Relaxed structures from a DFT study of a free-standing (001) film of 6 cation layers cut from monoclinic (P21/c) Hf0.5Zr0.5O2; Hf and Zr in alternate planes, with 1 × (3 O replaced by 2 N) on each face per 27 Å² cell

They can include metastable forms, forms that only their symmetry keeps from distorting, and reference structures, such as a clean host or a free molecule. Many lattices were held, and may come from another functional. Learned potentials proposed many of the starting structures, and made any amorphous part.

A film (6 Hf, 4 N, 18 O and 6 Zr atoms), relaxed in r2SCAN+rVV10:
34
Lattice="5.1087 0 0 0 5.2076 0 0 0 29" pbc="T T F"
O 3.716 3.734 7.005
O 1.21 1.094 7.649
Zr 4.946 2.542 8.117
Hf 2.578 4.899 8.187
N 3.735 1.154 9.247
N 1.236 3.688 9.296
O 3.85 3.746 9.487
Hf 2.552 2.481 10.434
Zr 4.79 5.04 10.715
O 1.303 1.021 11.105
O 3.22 3.907 11.849
O 3.699 1.316 12.03
O 0.576 4.129 12.46
Hf 2.14 0.207 12.97
Zr 4.367 2.837 13.402
O 0.857 1.56 13.83
O 2.79 3.946 14.387
O 3.238 1.284 14.604
O 0.088 3.644 15.199
Hf 1.693 2.394 15.602
Zr 3.927 5.03 16.031
O 0.369 1.141 16.582
O 2.339 3.919 16.961
O 2.809 1.326 17.138
O 4.763 4.231 17.915
Hf 1.293 0.172 18.275
Zr 3.557 2.717 18.572
O 2.251 1.441 19.513
N 4.874 1.477 19.695
N 2.309 4.042 19.743
Zr 3.503 0.281 20.841
Hf 1.145 2.639 20.842
O 4.85 4.027 21.334
O 2.332 1.475 21.995
